Computed values

When Ni substituting for Cu in NiAs-type SnCu in P63/mmc (1 in 16) is calculated with DFT (r2SCAN), the density of states N(E) averaged over approximately EF ± 0.4 eV is 0.286 states/eV per atom.
When a neutral Si vacancy defect (site 2 of 3) in zirconium platinum nickel silicide (Zr2Pt3NiSi4) in P-4m2 (40-atom cell) is calculated with r²SCAN+rVV10, the density of states N(E) averaged over approximately EF ± 0.4 eV is 0.442 states/eV per atom.
When a Bi atom occupying a Pb lattice site (site 2 of 3) in lead tin mercury telluride (Pb3Sn2HgTe6) in Pm (1 in 6) is calculated with TASK, the density of states N(E) averaged over approximately EF ± 0.4 eV is 0.182 states/eV per atom.
We ran optB88-vdW on a Pt atom occupying a Mo lattice site (site 1 of 2) in molybdenum nitride (MoN) in P31c (1 in 24) and found that its density of states N(E) averaged over approximately EF ± 0.4 eV is 0.384 states/eV per atom.
We ran hybrid DFT (HSE06) on VMoMnFeAl in R3m and found that its density of states N(E) averaged over approximately EF ± 0.4 eV is 0.360 states/eV per atom.
We ran DFT (r2SCAN) on the neutral N interstitial in sodium titanium oxide (NaTi2O4) in Fd-3m (28-atom cell) and found that its density of states N(E) averaged over approximately EF ± 0.4 eV is 0.319 states/eV per atom.
When a neutral S vacancy defect (site 2 of 4) in ordered In1.5Ga1.5S4 in Imm2 (28-atom cell) is calculated with DFT (PBEsol), the density of states N(E) averaged over approximately EF ± 0.4 eV is 0.231 states/eV per atom.
When the Ag-Cu compound Ag2Cu in C2/m is calculated with SG4, the density of states N(E) averaged over approximately EF ± 0.4 eV is 0.296 states/eV per atom.
When a neutral Ti vacancy (next to 6 Al, 2 Cu and 4 Ti) in Ti6CuAl5 in Cmmm (36-atom cell) is calculated with DFT-LDA, the density of states N(E) averaged over approximately EF ± 0.4 eV is 0.959 states/eV per atom.
We ran r²SCAN+SOC on Sc substituting for Ti in TiNb4WC4 in P-1 (1 in 4) and found that its density of states N(E) averaged over approximately EF ± 0.4 eV is 0.367 states/eV per atom.
We ran hybrid DFT (HSE06) on Ba2MgZnGe2 in C2/m and found that its density of states N(E) averaged over approximately EF ± 0.4 eV is 0.153 states/eV per atom.
When an I atom occupying a S lattice site (site 3 of 3) in Ta4MoS3Se7 in Cm (1 in 9) is calculated with rev-vdW-DF2, the density of states N(E) averaged over approximately EF ± 0.4 eV is 0.533 states/eV per atom.
When a neutral vanadium-on-Al antisite in Zr-V-Al compound Zr2VAl3 in R-3m (24-atom cell) is calculated with HSEsol, the density of states N(E) averaged over approximately EF ± 0.4 eV is 0.634 states/eV per atom.
We ran TM on LaScAl4 in F-43m and found that its density of states N(E) averaged over approximately EF ± 0.4 eV is 0.598 states/eV per atom.
When V substituting for W (site 2 of 2) in W3Cr2N5 in P-6m2 (1 in 12) is calculated with DFT (PBEsol), the density of states N(E) averaged over approximately EF ± 0.4 eV is 0.665 states/eV per atom.
When La substituting for Y in CaYSn2 in P4/mmm (10% La) is calculated with hybrid DFT (HSE06), the density of states N(E) averaged over approximately EF ± 0.4 eV is 0.508 states/eV per atom.
When a Cd atom occupying an Ag lattice site (site 6 of 6) in silver copper tin antimonide (Ag11CuSn3Sb) in Pmm2 (1 in 22) is calculated with DFT (PBEsol), the density of states N(E) averaged over approximately EF ± 0.4 eV is 0.258 states/eV per atom.
When TaW2MoSe8 in Cm is calculated with HSE06+D3(BJ), the density of states N(E) averaged over approximately EF ± 0.4 eV is 0.189 states/eV per atom.
We ran hybrid DFT (HSE06) on zinc copper oxide (Zn3CuO4) in Pm-3m and found that its density of states N(E) averaged over approximately EF ± 0.4 eV is 0.104 states/eV per atom.
When the Zr-Bi compound ZrBi in P2_13 is calculated with TASK, the density of states N(E) averaged over approximately EF ± 0.4 eV is 0.420 states/eV per atom.
When Sr substituting for Ca in Ca6Sn2NS in Fm-3m (1 in 18) is calculated with DFT (r2SCAN), the density of states N(E) averaged over approximately EF ± 0.4 eV is 0.490 states/eV per atom.
When a neutral Cd vacancy in Na6CdGe2 in C2/m (36-atom cell) is calculated with AM05, the density of states N(E) averaged over approximately EF ± 0.4 eV is 0.346 states/eV per atom.
When Si6CGe5 in Pm is calculated with DFT (r2SCAN), the density of states N(E) averaged over approximately EF ± 0.4 eV is 0.061 states/eV per atom.
We ran SCAN on a Ba atom occupying a Ca lattice site in Ca-Rh-Pt compound Ca2Rh3Pt in R-3m (1 in 8) and found that its density of states N(E) averaged over approximately EF ± 0.4 eV is 0.790 states/eV per atom.
We ran r²SCAN+rVV10 on a Cr atom occupying a Sn lattice site in A15 V3Sn (1 in 8) and found that its density of states N(E) averaged over approximately EF ± 0.4 eV is 1.162 states/eV per atom.
When a Fe atom occupying a Cu lattice site in tantalum niobium copper silicide (TaNb4Cu4Si4) in I4/m (1 in 8) is calculated with r²SCAN+rVV10, the density of states N(E) averaged over approximately EF ± 0.4 eV is 0.362 states/eV per atom, the near-EF spin polarization is -12.82 %, the net spin magnetisation per cell is 2.807 Bohr magnetons and the maximum local spin moment is 2.489 Bohr magnetons.
When a neutral Ge vacancy (site 3 of 7) in Ge7Si3C4 in Cm (42-atom cell) is calculated with DFT (PBEsol), the density of states N(E) averaged over approximately EF ± 0.4 eV is 0.234 states/eV per atom.
We ran DFT (r2SCAN) on tungsten nitride (WN) in Cmcm and found that its density of states N(E) averaged over approximately EF ± 0.4 eV is 0.300 states/eV per atom.
When a neutral Sc vacancy defect in Sc2NO in R-3m (28-atom cell) is calculated with DFT (r2SCAN), the density of states N(E) averaged over approximately EF ± 0.4 eV is 0.232 states/eV per atom.
We ran rVV10 on a Sc atom occupying a Hf lattice site (site 3 of 4) in Hf4SSe3Te4 in Pm (1 in 8) and found that its density of states N(E) averaged over approximately EF ± 0.4 eV is 0.229 states/eV per atom.
We ran optB88-vdW on a Pd atom occupying a Ni lattice site in nickel zinc silicide (Ni3ZnSi2) in P6/mmm (1 in 18) and found that its density of states N(E) averaged over approximately EF ± 0.4 eV is 0.413 states/eV per atom.
When the Mo-Sc-Co compound Mo6ScCo17 in C2 is calculated with DFT-LDA, the density of states N(E) averaged over approximately EF ± 0.4 eV is 1.027 states/eV per atom.